At the ωB97X-D3(BJ) level, the MoH(O)2Br + AlH3 → MoH2(O)2 + AlH2Br TS (ligand exchange, gas phase) (singlet path, step 2 of 2) shows an Al-Br bond distance (bond that forms during the reaction) of 4.53 Å and an Al-Br Mayer bond order (bond formed by the reaction) of 0.00.

At the r²SCAN level, ZB AlN containing 16.7% calcium and 16.7% germanium (cation basis) (stress-free, one quasi-random Al32Ca8Ge8N48 cell) (remark: not checked against measurements) shows a unit-cell dimension a of 4.521 Å.

At the CCSD(T)//ωB97X-D3(BJ) level, the gas-phase reaction of Si(CH3)3(N(CH3)2) with CH3CH2OH giving Si(CH3)3(OCH2CH3) and HN(CH3)2 shows a ΔHr(T = 298 K) of -50.5 kJ mol⁻¹.

According to r2SCAN+rVV10 on rescaled PBEsol geometries, the step running along the [0001] direction on the (10-10) facet of hexagonal cobalt metal (Co) (P6_3/mmc, #194) (unreconstructed, terrace ending in a close pair of planes, one layer high, from the vicinal (6-1-50) surface with terraces 13.5 Å wide, second lowest-energy edge termination in PBEsol, whose least coordinated atom is Co with 5 neighbours) (remark: this method missed its lab check; a single point with large forces left, so relaxing it would change the energy) has a step energy per repeat unit along the edge of 1019 meV and a step line energy of 254.6 meV/Å.